DFT results

1. GaTe (gallium monotelluride), free-standing 2D crystal, +3% biaxial strain in its plane: HSE06 hybrid DFT conduction band minimum below the vacuum level 3.66 eV
2. PbO, sheet, +6% uniaxial strain in its plane, at right angles to a shortest lattice vector, other dimensions held: DFT-LDA conduction band minimum below the vacuum level 2.65 eV